With rSCAN, we obtain for indium replacing silicon in GeSi2N4 in I-42d (25% In-doped) a calculated largest eigenvalue gap in the neighborhood of the Fermi level of 2.094 eV and a calculated energy separation between the highest filled and lowest empty states of 0.000 eV.
With HSEsol, we obtain for silver replacing zinc (site 3 of 3) in ordered Mg0.375Zn0.625Te in Pmm2 (site fraction 1/10) a calculated largest eigenvalue gap in the neighborhood of the Fermi level of 1.730 eV and a calculated energy separation between the highest filled and lowest empty states of 0.000 eV.
With DFT (PBE), we obtain for tellurium replacing chlorine (site 3 of 3) in Na4AgCl5 in C2/m (site fraction 1/15) a calculated largest eigenvalue gap in the neighborhood of the Fermi level of 2.112 eV and a calculated energy separation between the highest filled and lowest empty states of 0.000 eV.
Calculations on antimony replacing arsenic (site 1 of 5) in Ga2Al4PAs5 in Cm (site fraction 1/15) with GLLB-SC yield a calculated largest eigenvalue gap in the neighborhood of the Fermi level of 1.714 eV and a calculated energy separation between the highest filled and lowest empty states of 1.714 eV.
Calculations on a neutral B-on-N antisite (next to 1 Al and 3 B) in AlBN2 in P3m1 (36-atom cell) with PBE+D3(BJ) yield a calculated largest eigenvalue gap in the neighborhood of the Fermi level of 2.352 eV and a calculated energy separation between the highest filled and lowest empty states of 0.720 eV.
Calculations on AuI in P42/ncm (biaxially strained by +3% in the (001) plane) with HSE03 yield a calculated largest eigenvalue gap in the neighborhood of the Fermi level of 2.293 eV and a calculated energy separation between the highest filled and lowest empty states of 2.293 eV.
With LAK, we obtain for a neutral chlorine-site vacancy in Mg2PCl in P3m1 (36-atom supercell) (remark: doubtful) a calculated largest eigenvalue gap in the neighborhood of the Fermi level of 0.807 eV.
Calculations on Hf4SnGeSi2O16 in P-4m2 with DFT (PBE) yield a calculated largest eigenvalue gap in the neighborhood of the Fermi level of 3.523 eV and a calculated energy separation between the highest filled and lowest empty states of 3.523 eV.
With HSEsol, we obtain for Ba2SrHf3O9 in Cmmm a calculated largest eigenvalue gap in the neighborhood of the Fermi level of 5.076 eV and a calculated energy separation between the highest filled and lowest empty states of 5.076 eV.
Calculations on Al2PCl2Br in P2/m with DFT (PBEsol) yield a calculated largest eigenvalue gap in the neighborhood of the Fermi level of 1.827 eV and a calculated energy separation between the highest filled and lowest empty states of 1.827 eV.
With DFT (PBE), we obtain for a neutral S vacancy (site 1 of 3) in Zn2SSe in P3m1 (48-atom cell) a calculated largest eigenvalue gap in the neighborhood of the Fermi level of 1.178 eV and a calculated energy separation between the highest filled and lowest empty states of 1.178 eV.
With r2SCAN+rVV10, we obtain for α-GeSe in Pnma a calculated largest eigenvalue gap in the neighborhood of the Fermi level of 1.020 eV and a calculated energy separation between the highest filled and lowest empty states of 1.020 eV. Experimentally, it has a band gap of 1.16 eV (orthorhombic).